[r²SCAN] tantalum disilicide (#180), Pd diffusion via vacancies, substituting for Si, as a complex with a vacant Si site: Bader charge on Pd at the saddle point = -0.93 e, local magnetic moment on Pd in the transition state = 0 Bohr magnetons, V_rel (saddle point) = 6.6 Å^3, minimum Pd-Si distance at the transition state = 2.41 Å, minimum Pd-Ta distance at the transition state = 2.69 Å
[r²SCAN] single interstitial Pd atom in a-Ir₄₅Ta₅₅, starting positions at the largest voids, after relaxation, mean over sites (remark: a learned potential made the glass): net atomic charge of Pd from Bader analysis, saddle point of the easiest hop = -0.80 e, volume assigned to palladium by Bader partitioning at the transition state of the lowest-activation-energy hop = 17.0 Å^3, local moment on the Pd atom at the top of the lowest migration barrier = 0 Bohr magnetons, Pd nearest-neighbor distance in the transition state of the easiest hop = 2.50 Å
[r²SCAN] an extra Pd atom in amorphous Ru72B28, relaxed from the largest voids, mean over sites (remark: a learned potential made the glass): Bader charge of Pd at rest = -0.22 e, volume of the Bader basin of Pd at its resting site = 14.4 Å^3, m_Pd at the local minimum = 0 Bohr magnetons, minimum interatomic distance to Pd at its resting site = 2.23 Å